| crystal | space group | functional | remark | result |
|---|---|---|---|---|
| zirconium molybdenum silicide ZrMo₂Si₆ | C222 | HSE06 | doubtful: the average over energy may be far from the value at the Fermi level itself, and can even change the other way | electronic density of states near the Fermi level (within about 0.2 eV) 0.138 states/eV per atom |
| Br₅NbRb₂Se | I4mm | PBEsol+SOC | - | calculated bandgap 0.98 eV |
| BiCsKScSe₄ | P2/m | r2SCAN+D3(BJ) | - | ΔHf -1.40 eV/atom |
| Mg2NbRh4In | P4/mmm | r²SCAN | - | phonon contribution to the basal-plane electrical resistivity at 300 K 13.60 micro-ohm cm; 300 K lattice-scattering resistivity along c 8.623 micro-ohm cm; electron-phonon coupling strength λ 0.123; electronic mean free path ℓ at 300 K 23.59 nm |
| Cu₂HfRh₂ScSi₄ | C222 | PET-MAD-S 1.6 (machine-learned potential) | - | polycrystalline shear wave velocity 2.832 km s⁻¹; Debye temperature ΘD from the average sound velocity 386.3 K |
| magnesium zirconium tin oxide Mg₄ZrSnO₈ | P2/m | LDA | - | volume per atom 11.1 Å³/atom |
| magnesium carbodiimide | R3̄m | PBEsol | - | effective mass of electrons 0.95 m₀ |
| cesium cadmium phosphide CsCdP | P6̄m2 | LDA | - | ΔHf -0.42 eV/atom |
| Ru-Cu compound Ru₅Cu₃ | Amm2 | PBEsol | - | Debye temperature ΘD from the average sound velocity 396.0 K |
| ordered SrSe₀.₇₅S₀.₂₅ | Pm3̄m | WC | - | alloy formation enthalpy from the Fm3̄m parent compounds SrS and SrSe 10.71 meV atom⁻¹ |
| hafnium platinum gallium antimonide Hf₂Pt₂GaSb | I4̄2d | mTASK | - | directional harmonic mean hole mass ⟨1/mh*⟩⁻¹ 0.338 m₀ |
| ordered ZrTa₀.₅Nb₀.₅Ge | P4̄m2 | HISS+SOC | - | electronic density of states near the Fermi level (within about 0.2 eV) 0.285 states/eV per atom |